{"formula": "AgYF4", "sg": "P4/mmm", "xc": "HSE06+BSE", "binding energy of the lowest direct exciton [eV]": 2.071, "reflectance at 589 nm [%]": 5.232, "refractive index at 589 nm": 1.593}